Computed values

HSE run on ferroelectric LiNbO3, substitutional Ag on the Nb site (Ag_Nb) finished: emission width at 300 K (electron capture at charge -2) = 0.70 eV
HSE run on Ta3N5 (Cmcm), interstitial Fe (remark: a lower state may be missing; this method missed its lab check on levels) finished: emission width at 300 K (electron capture at charge +3) = 0.43 eV
HSE run on ordered Hf0.5Zr0.5O2 (P-1), substitutional Re on the Zr site (Re_Zr), an ordered alloy finished: emission width at 300 K (hole capture at charge 0) = 0.74 eV
DD-RSH-CAM run on cubic ordered Ga0.75Al0.25P (P-43m), substitutional Ni on the Al site (Ni_Al), an ordered alloy (remark: this method missed its lab check on levels) finished: emission width at 300 K (electron capture at charge 0) = 0.22 eV
DD-RSH-CAM run on orthorhombic ordered Mg0.5Zn0.5O (Pmc2_1), substitutional Cr on the Mg site (Cr_Mg), an ordered alloy (remark: this method missed its lab check on levels) finished: emission width at 300 K (electron capture at charge +2) = 0.93 eV
DD-RSH-CAM run on tetragonal ZrSiO4 (I4_1/amd), substitutional Ti on the Si site (Ti_Si) (remark: this method missed its lab check on levels) finished: emission width at 300 K (hole capture at charge -1) = 0.86 eV
DD-RSH-CAM run on InAlP2 (P-4m2), vanadium (V, which isn't a vacancy) on Al's site (remark: this method missed its lab check on levels) finished: emission width at 300 K (hole capture at charge -1) = 0.30 eV
DD-RSH-CAM run on cristobalite-like GeSe2 (I-42d), Bi on Se's site (remark: this method missed its lab check on levels) finished: emission width at 300 K (hole capture at charge -1) = 0.26 eV